{"compound": "ordered Hf0.5Zr0.5PtS4", "space_group": "#12", "method": "DFT-LDA", "calculated bandgap [eV]": 0.44}